{"compound": "GeS2", "space_group": "P42/nmc, no. 137", "method": "r²SCAN+D3(BJ)", "bulk modulus [GPa]": 34, "measured": "GeS2 (amorphous): bulk modulus = 13.5 GPa"}
{"compound": "epsilon-Ti2N", "space_group": "P42/mnm, no. 136", "system": "(101) slab, thickness t = 7.7 Å", "method": "HSE06", "calculated band gap [eV]": 0.00}
{"compound": "ordered Ta0.8Nb0.2W", "space_group": "Cmmm, no. 65", "method": "r2SCAN", "density of states within about 0.4 eV of the Fermi level [states/eV per atom]": 0.690}
{"compound": "Sc6Sb2As3Te", "space_group": "C2/m", "system": "neutral Sc interstitial, 36-atom cell, from the pure elements", "method": "r²SCAN+SOC", "remark": "doubtful: it includes the strain energy of another functional's geometry", "formation energy [eV]": 3.29}
{"compound": "TiMo3S4Se4", "space_group": "P3m1, no. 156", "system": "sulfur-site phosphorus (site 1 of 4), 1 out of 16", "method": "HSE06+D3(BJ)", "substitution energy [eV]": 1.79}
{"compound": "Y5CuGa4", "space_group": "P4/mmm", "system": "(101) surface, 6.8 Å film", "method": "HISS", "calculated band gap [eV]": 0.00}
{"compound": "Ag2Cu3Al8", "space_group": "Cmmm, no. 65", "system": "(110) slab, thickness t = 6.8 Å", "method": "HSEsol", "work function [eV]": 4.47}
{"compound": "YPt2Cu", "space_group": "P4/mmm, no. 123", "system": "neutral copper vacancy defect, 32-atom supercell", "method": "PBEsol", "density of states within about 0.4 eV of the Fermi level [states/eV per atom]": 0.194}
{"compound": "Sr2Pt4Zn3In", "space_group": "P-4m2, no. 115", "system": "indium-site tin, 1 out of 4", "method": "rMS-RPBEl", "remark": "doubtful: it includes the strain energy of another functional's geometry", "substitution energy [eV]": -0.29}
{"compound": "Ca2ZrPt3Ge4", "space_group": "P-4m2, no. 115", "method": "MACE-MPA-0 (machine-learned potential)", "elastic constant C44 [GPa]": 30.95, "Poisson's ratio (Hill average)": 0.375}
{"compound": "Ti6Rh7Al16", "space_group": "Fm-3m, no. 225", "system": "neutral rhodium-on-titanium antisite, 29-atom supercell", "method": "LDA", "density of states within about 0.4 eV of the Fermi level [states/eV per atom]": 0.507}
{"compound": "Co5Si", "space_group": "P4/mmm, no. 123", "method": "r2SCAN", "density of states within about 0.2 eV of the Fermi level [states/eV per atom]": 0.625, "spin polarisation near the Fermi level [%]": -48.37, "largest spin moment on one atom [μB]": 2.024}
{"compound": "BaNiGe", "space_group": "P4/nmm, no. 129", "system": "(101) slab, thickness t = 11.3 Å", "method": "r2SCAN", "calculated band gap [eV]": 0.00}
{"compound": "Y3Au5", "space_group": "P-62m, no. 189", "method": "r2SCAN", "formation energy [eV per atom]": -0.89}
{"compound": "Li4CuNBr2", "space_group": "Immm", "method": "TM", "remark": "doubtful: it includes the strain energy of another functional's geometry", "formation energy [eV per atom]": -0.96}
{"compound": "Ag2CuSnS4", "space_group": "I-4, no. 82", "system": "sulfur-site arsenic, doped with 25% arsenic", "method": "PBEsol", "density of states within about 0.4 eV of the Fermi level [states/eV per atom]": 0.491}
{"compound": "NaRaIrH6", "space_group": "F-43m, no. 216", "system": "(110) slab, thickness t = 5.6 Å", "method": "HSE06", "ionization energy [eV]": 5.22}
{"compound": "Y5PdIn4", "space_group": "P4/mmm, no. 123", "system": "(101) slab, thickness t = 10.3 Å", "method": "HSEsol", "density of states within about 0.2 eV of the Fermi level [states/eV per atom]": 0.603}
{"compound": "Pd2F5", "space_group": "P-1", "system": "neutral Pd vacancy (site 2 of 2), 28-atom cell, F-rich", "method": "r2SCAN", "formation energy [eV]": -3.48}
{"compound": "Hf2Sn2S3Se5", "space_group": "P3m1, no. 156", "system": "neutral interstitial hafnium, relative to the pure elements, supercell of 36 atoms", "method": "PBEsol", "remark": "doubtful: it includes the strain energy of another functional's geometry", "formation energy [eV]": -3.03}
{"compound": "ZrRuAl", "space_group": "Cmcm, no. 63", "system": "(100) slab, thickness t = 8.2 Å", "method": "HSE06", "work function [eV]": 4.32}
{"compound": "In2Ga2P3As", "system": "(11-20)-oriented slab, slab thickness of about 10 Å, indexed in the ordered cell, As atoms nearest the surface replaced with N", "method": "HSE06", "calculated band gap [eV]": 1.90}
{"compound": "Ta2WVS8", "space_group": "P3m1, no. 156", "system": "neutral sulfur vacancy defect (site 1 of 8), 36-atom supercell", "method": "r²SCAN+D3(BJ)", "density of states within about 0.4 eV of the Fermi level [states/eV per atom]": 0.351, "spin polarisation near the Fermi level [%]": -1.03, "net spin moment of the cell [μB]": 3.099, "largest spin moment on one atom [μB]": 1.075}
{"compound": "AgCuCdSiSe4", "space_group": "I-4, no. 82", "system": "cadmium-site bismuth, 1 out of 4", "method": "HSE06", "calculated widest gap near the Fermi level [eV]": 0.396, "calculated gap between filled and empty levels [eV]": 0.000}